First-principles data

A phosphorus atom occupying an oxygen lattice site in macedonite (PbTiO3) (1b site, CN = 1 (Ti), d_avg = 1.76 Å) was studied in DD-RSH-CAM (remark: this method missed its lab check), where its q_min (lowest stable charge state) equals -1 e.
A defect pair of interstitial carbon and interstitial carbon in diamond (C) (ground-state configuration in each charge state) was studied in DFT-r2SCAN, where its algebraically smallest eigenvalue of Pij, the elastic dipole tensor, in the 0 charge state (positive if the crystal expands) equals 23.9 eV, its intermediate principal elastic dipole component, charge 0 (sign convention: positive = expansive) equals 56.9 eV and its largest eigenvalue of the defect force-dipole tensor at charge 0 (positive when the defect expands the lattice) equals 84.6 eV.